We ran r2SCAN+U on MgCoP2O7 (space group P-1) and found that its size of the Co NMR quadrupolar coupling CQ is 79.9 MHz and its highest-frequency Co NQR line is 15.7 MHz.

When Sr3CaMg2 (space group P4/mmm) is calculated with r2SCAN, the size of the Mg NMR quadrupolar coupling CQ is 0.201 MHz and the highest-frequency Mg NQR line is 0.060 MHz.

When the Ca-Ir-In compound Ca2IrIn3 (space group P6_3/mmc) is calculated with r2SCAN, the size of the In NMR quadrupolar coupling CQ is 274 MHz and the highest-frequency In NQR line is 45.5 MHz.

We ran r2SCAN on sodium strontium zinc fluoride (NaSrZn2F8) (space group I-4) and found that its size of the Sr NMR quadrupolar coupling CQ is 5.71 MHz and its highest-frequency Sr NQR line is 0.951 MHz.